Compound, Case, Theory, Remark, Binding energy of the reactant on the surface before reaction (negative if bound) [eV], "net reaction energy including product desorption, relative to the separated reactants [eV]", "Reaction energy from the separated reactants to the adsorbed products, before desorption [eV]", ΔE_des of the gaseous product [eV]
α-cristobalite SiO₂(101) slab with a surface concentration of 4.9 F atoms per nm², "ligand transfer F* + HBr → Br* + HF, which hands Br to a top Si atom (originally bonded to 3 O and 1 F), 1.63 nm² cell", ωB97M-V//r²SCAN+rVV10, not checked against measurements, -0.23, 0.57, 0.38, 0.18